We ran DFT (r2SCAN) on the point defect V(Cu)[0] in orthorhombic BiCuK2 [Cmcm, #63] and found that its change of the net moment by a vacancy is 1 μB.

When the point defect V(Ag)[0] in trigonal ScAgTe2 [P3m1, #156] is calculated with r2SCAN+rVV10, the change of the net moment by a vacancy is 0.00 μB.

When the point defect V(Ca)[0] in trigonal Sn2Ca8Te9 [P-3m1, #164] is calculated with DFT (r2SCAN), the change of the net moment by a vacancy is 0.00 μB.

We ran r2SCAN+U on a neutral O vacancy in PbTi2O6 [C2/m] and found that its change of the net moment by a vacancy is 0.00 μB.

We ran DFT (r2SCAN) on the point defect V(Se)[0] in tetragonal BiOSe [I4/mmm, #139] and found that its change of the net moment by a vacancy is 0.00 μB.

When the point defect V(O)[0] in hexagonal GaYO3 [P6_3cm, #185] is calculated with DFT (r2SCAN), the change of the net moment by a vacancy is 0.00 μB.

We ran DFT (r2SCAN) on the point defect V(Cu)[0] in monoclinic In2CuPt2Zr3Sb [Cm, #8] and found that its change of the net moment by a vacancy is 0.00 μB.

We ran DFT (r2SCAN) on the point defect V(N)[0] in trigonal Be8MgC3N2 [P-3m1, #164] and found that its change of the net moment by a vacancy is 0.00 μB.

When the point defect V(Mo)[0] in triclinic Mo2RuTe4 [P-1, #2] is calculated with r2SCAN+rVV10, the change of the net moment by a vacancy is 0.00 μB.

We ran r2SCAN+U on the point defect V(Mo)[0] in orthorhombic MoLiO2 [Cmc2_1, #36] and found that its change of the net moment by a vacancy is 2 μB.

When the point defect V(Te)[0] in monoclinic Cd3HgTeS3 [Cm, #8] is calculated with r2SCAN+rVV10, the change of the net moment by a vacancy is 0.00 μB.

When the point defect V(S)[0] in rhombohedral CdBeCa3As2S2 [R-3m, #166] is calculated with r2SCAN+rVV10, the change of the net moment by a vacancy is 0.00 μB.

We ran DFT (r2SCAN) on a neutral Co vacancy in Nb20Co3Pt6Al [Pm] and found that its change of the net moment by a vacancy is 1.31 μB.

We ran DFT (r2SCAN) on the point defect V(O)[0] in triclinic SnZr7O16 [P-1, #2] and found that its change of the net moment by a vacancy is 0.00 μB.

We ran DFT (r2SCAN) on the point defect V(Ag)[0] in tetragonal SnHgCuAgS4 [I-4, #82] and found that its change of the net moment by a vacancy is 0.00 μB.

We ran DFT (r2SCAN) on the point defect V(Fe)[0] in orthorhombic FeMnSi [Pnma, #62] and found that its change of the net moment by a vacancy is -2.28 μB.

We ran r2SCAN+rVV10 on the point defect V(S)[0] in tetragonal BiLaOS2 and found that its change of the net moment by a vacancy is 0.00 μB.

When a neutral Ti vacancy in ScTi3Ru6Si2 [Immm] is calculated with DFT (r2SCAN), the change of the net moment by a vacancy is 0.00 μB.

We ran r2SCAN+U on the point defect V(O)[0] in rhombohedral TiHfMg2O6 [R-3, #148] and found that its change of the net moment by a vacancy is 2 μB.

We ran DFT (r2SCAN) on the point defect V(Ta)[0] in cubic potassium tantalate and found that its change of the net moment by a vacancy is 1 μB.

We ran DFT (r2SCAN) on the point defect V(O)[0] in monoclinic Be2LiBO4 [Pc, #7] and found that its change of the net moment by a vacancy is 0.00 μB.

When the point defect V(Pt)[0] in half-Heusler SnPtHf is calculated with DFT (r2SCAN), the change of the net moment by a vacancy is 0.00 μB.

We ran DFT (PBEsol) on the point defect V(O)[0] in cubic Pd2Ag2O7 [Fd-3m, #227] and found that its change of the net moment by a vacancy is 0.00 μB.

We ran HSE06+D3 on the point defect V(S)[0] in monoclinic Sn2ThS4 [P2/c, #13] and found that its change of the net moment by a vacancy is 0.00 μB.

When the point defect V(Cu)[0] in monoclinic In3CuSe5 [Pm, #6] is calculated with r2SCAN+rVV10, the change of the net moment by a vacancy is 0.00 μB.

We ran DFT (r2SCAN) on the point defect V(Ti)[0] in tetragonal CuRh2Ti [P4_2/mmc, #131] and found that its change of the net moment by a vacancy is 0.00 μB.

We ran DFT (r2SCAN) on the point defect V(Pd)[0] in monoclinic Pd3NiSi4 [Pm, #6] and found that its change of the net moment by a vacancy is 0.00 μB.

When the point defect V(Al)[0] in rhombohedral Al2SbAs [R3m, #160] is calculated with r2SCAN+rVV10, the change of the net moment by a vacancy is 0.00 μB.

When the point defect V(Tl)[0] in monoclinic TlLiBr4 [P2_1/c, #14] is calculated with r2SCAN+rVV10, the change of the net moment by a vacancy is 1 μB.

When the point defect V(O)[0] in rhombohedral MgGa3Ru4B8O24 [R-3, #148] is calculated with DFT (r2SCAN), the change of the net moment by a vacancy is -2 μB.

When the point defect V(O)[0] in tetragonal AuBa3O4 [I4/mmm, #139] is calculated with r2SCAN+rVV10, the change of the net moment by a vacancy is 0.00 μB.

When the point defect V(O)[0] in orthorhombic Sc3CuO6 [Ibca, #73] is calculated with DFT (r2SCAN), the change of the net moment by a vacancy is 2 μB.